Simulation summary

## W2Al intermetallic [P-3m1], (11-20) face, slab thickness = 8.9 Å
GGA-PBEsol results
γ_surf: 2.71 J m⁻²

## ordered In0.8Al0.2N (010) [Cm], slab thickness = 5.1 Å
r2SCAN+D3(BJ) results
conduction band minimum below the vacuum level: 4.45 eV

## NbRh, (101) film, about 11 Å thick
GGA-PBEsol results
DOS near E_F (about ±0.2 eV): 0.728 states/eV per atom

## Sr3ScRhO6 [R-3c], In substituting for Sr, 1 in 12
HSE results
remark: doubtful: it includes the strain energy of another functional's geometry
energy of substitution: 5.18 eV

## potassium thallium oxide KTlO2 [R-3m], sulfur substitutional on oxygen, 1 out of 26
GGA-PBEsol results
energy of substitution: 1.72 eV

## MoCrP4 [Cm]
GGA-PBEsol results
volume: 13.3 Å³/atom

## La3Sb [Pm-3m], Ga substituting for Sb, 1 in 8
PET-OMAD-S (machine-learned potential) results
energy of substitution: 1.41 eV

## Pt2ZnGa2 intermetallic [P4/mbm], (100) face, slab thickness = 10.4 Å
r²SCAN results
WF: 4.89 eV

## samarium thallium sulfide SmTlS2 [R-3m], (11-20) face, slab thickness = 4.1 Å
HSE12 results
highest spin moment of any atom: 5.025 μB

## tungsten molybdenum carbide W4Mo2C3 [Cm], (010) face, slab thickness = 13.5 Å
HSE results
DOS near E_F (about ±0.2 eV): 0.498 states/eV per atom

## KPuCO5 [P63/mmc], neutral O vacancy (1-fold site), 48-atom cell
GGA-PBEsol results
average outward displacement of the defect's nearest neighbors: 0.058 Å
max. displacement of host atoms: 0.192 Å

## Au8Al intermetallic [C2/m], (100) face, slab thickness = 8.8 Å
HSE results
remark: doubtful: it includes the strain energy of another functional's geometry
γ_surf: 0.98 J m⁻²

## TaNi2Al, (110) film, about 13 Å thick
GGA-PBEsol results
WF: 4.49 eV

## copper tin phosphide Cu2SnP2 [P-3m1], (11-20) face, slab thickness = 3.8 Å
GGA-PBEsol results
WF: 4.34 eV

## Fe4Pd4Ni5 intermetallic [I4/m], (100) face, slab thickness = 4.7 Å
r²SCAN results
calculated energy gap: 0.00 eV

## Co2NiAl intermetallic [I-4m2], (100) face, slab thickness = 3.6 Å
PBEsol+SOC results
DOS near E_F (about ±0.2 eV): 1.272 states/eV per atom
highest spin moment of any atom: 1.597 μB
maximum magnitude of the site-projected orbital moment: 0.067 μB

## SrB2MnO6 [R-3], neutral B-on-Mn antisite, 40-atom cell
r²SCAN results
average outward displacement of the defect's nearest neighbors: 0.095 Å
max. displacement of host atoms: 0.403 Å

## Ca2Pt2Cd, (010) film, about 9 Å thick
mBEEF results
remark: doubtful
WF: 3.46 eV

## cubic Laves phase Co2Ti, calcium substitutional on cobalt, 1 out of 16
r²SCAN results
length of lattice vector a: 6.692 Å
mean distance between the dopant and its 6 nearest neighbours: 2.488 Å
relative variation of the volume per atom: 5.270 %

## TaW5Mo3 intermetallic [P-1]
HSE results
DOS near E_F (about ±0.4 eV): 0.339 states/eV per atom

## ordered Cd0.75Zn0.25S0.75Te0.25 (11-20) [R3m], slab thickness = 4.1 Å
GGA-PBEsol results
γ_surf: 0.71 J m⁻²

## La3AlO [Cmcm], (100) surface, 3.8 Å film
r²SCAN results
average nearest-neighbor distance: 2.542 Å
slab thickness between the outermost nuclei: 2.794 Å
shortest interatomic distance: 2.273 Å

## YRhZn4 intermetallic [F-43m], neutral zinc vacancy, supercell size: 24 atoms
LDA results
calculated largest energy gap near the Fermi level: 0.297 eV
calculated electronic gap between occupied and empty levels: 0.000 eV

## Ge2O5Sr [C2/c], gallium substitutional on germanium (6-fold site), 1 out of 8
GGA-PBEsol results
calculated largest energy gap near the Fermi level: 2.544 eV
calculated electronic gap between occupied and empty levels: 0.000 eV